transition-state theory on optB88-vdW//r²SCAN+rVV10 (no better than guessing on published processes) predicts that the initial uptake of bis(tert-butylimido)bis(dimethylamido)molybdenum with no inhibitor on wurtzite CoO(0001) with 5.7 bridging OH per nm², modelling native cobalt oxide, versus amorphous SiO2 with 4.1 OH per nm² (precursor supplied at 10 Pa) (remark: r2SCAN+rVV10 missed its lab check on sticking probabilities; first steps on ideal surfaces, not a film's selectivity; one patch of a glass that a learned potential made; the slab has a lower form; this approach missed its lab check on selectivity; this method nearly closes the oxide's gap; uptake on SiO2 may be too high) has a log10 of the uptake rate on oxidised Co over that on SiO2 at 150 °C of 0.0, a log10 of the uptake rate on oxidised Co over that on SiO2 at 250 °C of 0.0 and a log10 of the uptake rate on oxidised Co over that on SiO2 at 350 °C of 0.0.